[HSE06] AgCuWTe4 [I222]: calculated direct band gap = 1.31 eV
[HSE06] K2ZnSiS4 [Fddd]: calculated direct band gap = 4.04 eV, ρ_calc = 2.26 g/cm3, E_hull (compound itself excluded from the hull) = 53 meV atom⁻¹
[HSE06] SiC [P42/mnm]: calculated direct band gap = 3.83 eV, ρ_calc = 3.11 g/cm3, E_hull (compound itself excluded from the hull) = 88 meV atom⁻¹; vs measured: SiC (6H, P63mc): density = 3.21 g/cm³ (calculated from cell, X-ray); SiC (cubic, F-43m): smallest direct gap = 6.0 eV (300 K)
[HSE06] Sb2TeSe2 [R-3m]: calculated direct band gap = 0.76 eV
[HSE06] zinc aluminum sulfide ZnAl2S4 [I-4]: calculated direct band gap = 4.36 eV, ρ_calc = 2.79 g/cm3, E_hull (compound itself excluded from the hull) = 13 meV atom⁻¹; vs measured: ZnAl2S4 (P63mc): density = 2.6 g/cm³
[HSE06] SrHgB2O5 [P-1]: calculated direct band gap = 4.03 eV, calculated band gap with SOC = 4.02 eV
[HSE06] zinc beryllium telluride ZnBeTe2 [R3m]: calculated direct band gap = 2.97 eV
[HSE06] lanthanum praseodymium tin oxide La3PrSn4O14 [R-3m] (remark: 4f levels left out): calculated direct band gap = 4.39 eV, calculated band gap with SOC = 4.38 eV
[HSE06+D3] InSbTe3 [Pnma]: calculated direct band gap = 1.08 eV, calculated band gap with SOC = 0.66 eV, ρ_calc = 6.64 g/cm3, E_hull (compound itself excluded from the hull) = 36 meV atom⁻¹
[HSE06] As2Te2O9 [R-3c]: calculated direct band gap = 3.63 eV
[r²SCAN] CdZnP4 [Cc]: calculated direct band gap = 1.72 eV, calculated band gap with SOC = 1.49 eV
[HSE06] Y2CrO5 [Pnma]: calculated direct band gap = 2.95 eV, calculated band gap with SOC = 2.95 eV